formula; symmetry; functional; DOS(E_F) [per eV per atom]
AlGaSrZn₂; Imm2; r²SCAN; 0.31
BBi₂Hf₆; P6̄2m; r²SCAN; 0.29
C₃Ga₃Hf₄Ta₂; C2/c; r²SCAN; 0.29
BaGa₂SrZn₂; P3̄m1; r²SCAN; 0.48
Nb5V2Mo5; C2/m; r²SCAN; 0.72
Fe2Bi3; R-3c; r²SCAN; 0.55
AsGe₂Ni₈; Immm; r²SCAN; 0.50
CaCoLa₃; Pm3̄m; r²SCAN; 1.22
C₃Ge₃Sc₄W₂; C2/c; r²SCAN; 0.29
LaMoMnSi2; I-4m2; r²SCAN; 0.53
Au₃Zr₅; P4/mmm; r²SCAN; 0.60
CCu₂La₆; P2₁/c; r²SCAN; 0.86
Ti6WAl5; Cmmm; r²SCAN; 0.86
Ba2Au12Ga7; P-3; r²SCAN; 0.42
InY₆Zn₅; Immm; r²SCAN; 0.83
Al₄InPt₃Y₂; P4̄m2; r²SCAN; 0.51
CoGaZr₃; C2/m; r²SCAN; 0.94
NbFe; R-3m; r²SCAN; 0.76
La₂Ni₃RhSn₄; P4̄m2; r²SCAN; 0.55
CaNi₅Sc₄; P4/mmm; r²SCAN; 0.58
CCrInSc₂; P4/mmm; r²SCAN; 0.40
BPtRh₂Sc; P4/mmm; r²SCAN; 0.039
As₂CaIrRu; I4̄m2; r²SCAN; 0.37
Y3In3TiTe8; R-3m; r2SCAN+rVV10; 0.13